Simulation summary

Crystal; Symmetry; Case; Theory; Calculated direct band gap [eV]
Sc2GeSiO7; Cm; +2.4% (010) biaxial strain; GW (G0W0 from PBE); 6.897